Simulation summary

V2Se3 in Cm, monoclinic, substitutional titanium impurity at the vanadium site (site 2 of 3), substitution level 1/12
functional: MACE-MPA-0 (machine-learned potential)
substitution energy: -1.33 eV

Ta4WC5 in I4/mmm
functional: HSE06
density of states within about 0.2 eV of the Fermi level: 0.308 states/eV per atom

MnNi6Sb in P-6m2, hexagonal, substitutional silver impurity at the nickel site (site 2 of 2), substitution level 1/18
functional: HSE06
remark: not the ground state; doubtful: it includes the strain energy of another functional's geometry
substitution energy: 0.92 eV

NbSnS2Se2 in P-3m1, trigonal, neutral selenium vacancy defect, 24-atom simulation cell, with respect to the elemental phases
functional: rVV10
defect formation energy: 2.07 eV

niobium, film with its surfaces parallel to the (001) planes, thickness ~14 Å, Ti replacing the outermost Nb atoms
functional: r2SCAN
remark: doubtful
work function: 3.94 eV

SrAgCuGe2 in I-4m2, tetragonal, substitutional aluminum impurity at the germanium site, 25% Al-doped
functional: HSE06
density of states within about 0.4 eV of the Fermi level: 0.272 states/eV per atom

CrMnFeNi5 in Immm, orthorhombic
functional: LDA
remark: doubtful
theoretical band gap: 0.00 eV

Mg5Au3 in I4/mcm, tetragonal, substitutional zinc impurity at the gold site (next to 10 Mg), 16.7% Zn-doped
functional: PBEsol
remark: doubtful
density of states within about 0.4 eV of the Fermi level: 0.248 states/eV per atom

Ba2IrAuGe in P4/nmm, (110) surface, 4.3 Å film
functional: PBEsol
remark: doubtful
work function: 3.02 eV

Y2Sc2Ge2N in I4/mmm, tetragonal, neutral yttrium-on-scandium antisite, calculated in a cell of 35 atoms
functional: r2SCAN
density of states within about 0.4 eV of the Fermi level: 0.600 states/eV per atom

In2Ga2P3As in Amm2, neutral P-on-In antisite, 32-atom cell, from the pure elements
functional: PET-OMat-S (machine-learned potential)
defect formation energy: 2.04 eV

SnSTe in R3m, rhombohedral
functional: HSE06
density of states within about 0.4 eV of the Fermi level: 0.152 states/eV per atom